Simulation summary

rhombohedral Zr3N4 (space group R-3m, rhombohedral) by PET-OMat-S (machine-learned potential) -> energy per atom referenced to the I-43d structure -2.26 meV/atom